[PW91] NbWTi2Se8 (P3m1), at 6 GPa: DOS near EF (about ±0.4 eV) = 0.423 states/eV per atom